compound, space group, theory, result
SrRuPF, P4/nmm, r2SCAN meta-GGA, first-neighbor distance r(Ru–P) 2.33 angstrom; first-neighbor distance r(Sr–F) 2.46 angstrom
Rb3Ag2CeF9, P-3m1, r2SCAN meta-GGA, first-neighbor distance r(Ce–F) 2.18 angstrom; first-neighbor distance r(Ag–F) 2.32 angstrom; first-neighbor distance r(Rb–F) 2.76 angstrom
La3OS3, Pnma, r2SCAN meta-GGA, first-neighbor distance r(La–O) 2.35 angstrom; first-neighbor distance r(La–S) 2.88 angstrom
Mn2VO4(OH), Pnma, r2SCAN+U, first-neighbor distance r(O–H) 0.97 angstrom; first-neighbor distance r(V–O) 1.66 angstrom; first-neighbor distance r(Mn–O) 2.00 angstrom
YSb5O12, R-3m, r2SCAN meta-GGA, first-neighbor distance r(Sb–O) 1.97 angstrom; first-neighbor distance r(Y–O) 2.60 angstrom
Ba(VO)2(AsO4)2, Cc, r2SCAN+U, first-neighbor distance r(V–O) 1.59 angstrom; first-neighbor distance r(As–O) 1.67 angstrom; first-neighbor distance r(Ba–O) 2.62 angstrom
LaYPtAu, Amm2, r2SCAN meta-GGA, first-neighbor distance r(La–Pt) 2.91 angstrom; first-neighbor distance r(Pt–Au) 3.00 angstrom; first-neighbor distance r(Y–Au) 3.02 angstrom
V2Rh9Pt, P4/mmm, r2SCAN meta-GGA, first-neighbor distance r(V–Rh) 2.61 angstrom; Rh–Rh nearest-neighbor distance 2.65 angstrom; first-neighbor distance r(Rh–Pt) 2.68 angstrom
Bi6FeP2O14F2, C2/c, r2SCAN+U, first-neighbor distance r(P–O) 1.51 angstrom; first-neighbor distance r(P–F) 1.60 angstrom; first-neighbor distance r(Fe–O) 1.94 angstrom; first-neighbor distance r(Bi–O) 2.15 angstrom
K3PaSn2S6, C2/m, r2SCAN+rVV10, first-neighbor distance r(Pa–S) 2.67 angstrom; first-neighbor distance r(Sn–S) 2.89 angstrom; first-neighbor distance r(K–S) 3.13 angstrom
AgS2, C2/m, r2SCAN+rVV10, S–S nearest-neighbor distance 2.03 angstrom; first-neighbor distance r(Ag–S) 2.55 angstrom
LaMgAu4In2, R-3m, r2SCAN meta-GGA, first-neighbor distance r(Au–In) 2.81 angstrom; first-neighbor distance r(Mg–Au) 2.82 angstrom; first-neighbor distance r(La–Au) 3.17 angstrom
Ba3Pt3Zn8, Immm, r2SCAN meta-GGA, first-neighbor distance r(Pt–Zn) 2.51 angstrom; Zn–Zn nearest-neighbor distance 2.52 angstrom; first-neighbor distance r(Ba–Pt) 3.06 angstrom
BaPt2Ge2, I4/mmm, r2SCAN meta-GGA, first-neighbor distance r(Pt–Ge) 2.53 angstrom; first-neighbor distance r(Ba–Ge) 3.45 angstrom
Li2CuPtO4, P2/m, r2SCAN meta-GGA, first-neighbor distance r(Cu–O) 1.97 angstrom; first-neighbor distance r(Pt–O) 2.03 angstrom; first-neighbor distance r(Li–O) 2.08 angstrom
La2MgNbO6, P21/c, r2SCAN meta-GGA, first-neighbor distance r(Nb–O) 2.04 angstrom; first-neighbor distance r(Mg–O) 2.07 angstrom; first-neighbor distance r(La–O) 2.41 angstrom
CsH2BrF8, C2/m, r2SCAN meta-GGA, first-neighbor distance r(H–F) 0.95 angstrom; first-neighbor distance r(Br–F) 1.87 angstrom; first-neighbor distance r(Cs–F) 3.10 angstrom
FePtCl6·6H2O, P-1, r2SCAN+U+rVV10, first-neighbor distance r(O–H) 0.97 angstrom; first-neighbor distance r(Fe–O) 2.10 angstrom; first-neighbor distance r(H–Cl) 2.25 angstrom; first-neighbor distance r(Pt–Cl) 2.33 angstrom
V3P2, P4/m, r2SCAN meta-GGA, first-neighbor distance r(V–P) 2.31 angstrom
RbTl4Br5, Immm, r2SCAN+rVV10, first-neighbor distance r(Tl–Br) 3.29 angstrom; first-neighbor distance r(Rb–Br) 3.32 angstrom
Sn2OF2, C2/m, r2SCAN+rVV10, first-neighbor distance r(Sn–O) 2.03 angstrom; first-neighbor distance r(Sn–F) 2.21 angstrom
CsCuZrTe2S, Cmcm, r2SCAN+rVV10, first-neighbor distance r(Cu–S) 2.33 angstrom; first-neighbor distance r(Cu–Te) 2.57 angstrom; first-neighbor distance r(Zr–S) 2.67 angstrom; first-neighbor distance r(Cs–Te) 3.57 angstrom
Sr2CaF6, Immm, r2SCAN meta-GGA, first-neighbor distance r(Ca–F) 2.38 angstrom; first-neighbor distance r(Sr–F) 2.48 angstrom
KNaHgBr4, P21/m, r2SCAN+rVV10, first-neighbor distance r(Hg–Br) 2.58 angstrom; first-neighbor distance r(Na–Br) 2.92 angstrom; first-neighbor distance r(K–Br) 3.17 angstrom
Ta2MoSi2, P4/mbm, r2SCAN meta-GGA, Si–Si nearest-neighbor distance 2.41 angstrom; first-neighbor distance r(Mo–Si) 2.57 angstrom; first-neighbor distance r(Ta–Si) 2.57 angstrom
YRhIr2B2, Cmmm, r2SCAN meta-GGA, first-neighbor distance r(Ir–B) 2.21 angstrom; first-neighbor distance r(Rh–B) 2.21 angstrom; first-neighbor distance r(Y–B) 3.12 angstrom
La6As3PSe2, C2/m, r2SCAN+rVV10, first-neighbor distance r(La–As) 3.01 angstrom; first-neighbor distance r(La–P) 3.01 angstrom; first-neighbor distance r(La–Se) 3.09 angstrom
Ba2Cu3GaSn4, P-4m2, r2SCAN meta-GGA, first-neighbor distance r(Cu–Sn) 2.67 angstrom; first-neighbor distance r(Ga–Sn) 2.76 angstrom; first-neighbor distance r(Ba–Sn) 3.52 angstrom
NaAgMoBr6, P-31c, r2SCAN+U+rVV10, first-neighbor distance r(Mo–Br) 2.57 angstrom; first-neighbor distance r(Ag–Br) 2.85 angstrom; first-neighbor distance r(Na–Br) 2.86 angstrom
AgZn5, P-62m, r2SCAN meta-GGA, Zn–Zn nearest-neighbor distance 2.68 angstrom; first-neighbor distance r(Ag–Zn) 2.73 angstrom
Y8InSb3Te4, R-3m, r2SCAN+rVV10, first-neighbor distance r(Y–In) 3.00 angstrom; first-neighbor distance r(Y–Sb) 3.04 angstrom; first-neighbor distance r(Y–Te) 3.13 angstrom
Sr2Ru12P7, P-6, r2SCAN meta-GGA, first-neighbor distance r(Ru–P) 2.20 angstrom; first-neighbor distance r(Sr–P) 2.99 angstrom